Task: estimate the GGA-PBEsol result for InGaAl4N6 (space group Cm, no. 8) (under uniaxial strain of -1.5% in the [010] direction).
Answer: energy relative to the unstrained cell 2.310 meV/atom and uniaxial stress, positive in tension -4.264 GPa

Q: What does PET-OMAD-S (machine-learned potential) give for 24R-silicon carbide ((0001) biaxial strain, ε = +1.5%)?
A: The energy relative to the unstrained cell is 7.976 meV/atom and the mean in-plane stress, positive in tension is 8.011 GPa.

Task: estimate the GGA-PBE result for MnFePtCo9 (space group P3m1, no. 156) (+2% biaxial strain parallel to (0001), zero out-of-plane strain) (remark: doubtful).
Answer: energy relative to the unstrained cell 11.91 meV/atom

Q: What does PBE+D3(BJ) give for antifluorite rubidium selenide ((110) biaxial strain, ε = +2.4%)?
A: The energy relative to the unstrained cell is 3.708 meV/atom and the mean in-plane stress, positive in tension is 0.565 GPa.

Task: estimate the PET-MAD-S 1.6 (machine-learned potential) result for SnPSe3 (space group P21/c) (-2% uniaxial strain along [100]).
Answer: energy relative to the unstrained cell 1.563 meV/atom and uniaxial stress, positive in tension -0.942 GPa

Task: estimate the PET-OMat-S (machine-learned potential) result for TaMo (space group Cmmm, no. 65) ((100) biaxial strain, ε = +0.75%).
Answer: energy relative to the unstrained cell 1.888 meV/atom and mean in-plane stress, positive in tension 2.397 GPa

Q: What does MACE-MPA-0 (machine-learned potential) give for ScSi2TaO8 (space group I-4m2, no. 119) ((110) biaxial strain, ε = +1.5%)?
A: The energy relative to the unstrained cell is 4.964 meV/atom and the mean in-plane stress, positive in tension is 4.856 GPa.

Task: estimate the PBE+D3(BJ) result for ordered MoS0.5Se1.5 (space group P-3m1, no. 164) ((0001) biaxial strain, ε = +1.6%).
Answer: energy relative to the unstrained cell 6.634 meV/atom and mean in-plane stress, positive in tension 3.544 GPa

Task: estimate the PET-OMat-S (machine-learned potential) result for Li2VSe2 (space group Fmm2) (+2% biaxial strain in the (001) plane).
Answer: energy relative to the unstrained cell 3.094 meV/atom and mean in-plane stress, positive in tension 1.190 GPa

Task: estimate the MEAM (force field) result for MnCoNi6 (space group P4/mmm, no. 123) (+2% strain along the [001] axis, no transverse cell relaxation).
Answer: energy relative to the unstrained cell 3.429 meV/atom and uniaxial stress, positive in tension 4.849 GPa

Task: estimate the DFT-LDA result for h-boron nitride (+1.5% biaxial strain parallel to (0001), zero out-of-plane strain).
Answer: energy relative to the unstrained cell 13.20 meV/atom and mean in-plane stress, positive in tension 15.51 GPa

Q: What does PET-OMat-S (machine-learned potential) give for NiCuAl2 (space group P4/mmm) (+3% uniaxial strain along [001])?
A: The energy relative to the unstrained cell is 1.852 meV/atom and the uniaxial stress, positive in tension is 1.501 GPa.

Task: estimate the MEAM (force field) result for PtCu3 (space group C2/m) (-1.5% biaxial strain in the (100) plane).
Answer: energy relative to the unstrained cell 5.215 meV/atom and mean in-plane stress, positive in tension -4.554 GPa

Task: estimate the GGA-PBEsol result for Ge2SnSe2Te (space group Imm2, no. 44) (+3% shear deformation between [001] and [100]).
Answer: energy relative to the unstrained cell 3.381 meV/atom and shear stress 1.526 GPa

Task: estimate the PET-MAD-S 1.6 (machine-learned potential) result for BaPb3 (space group R-3m) (+1% uniaxial strain along [0001]).
Answer: energy relative to the unstrained cell 0.469 meV/atom and uniaxial stress, positive in tension 0.446 GPa

Q: What does GGA-PBEsol give for MgZn5O6 (space group P3m1, no. 156) (under uniaxial strain of -2% in the [1-100] direction)?
A: The energy relative to the unstrained cell is 1.907 meV/atom.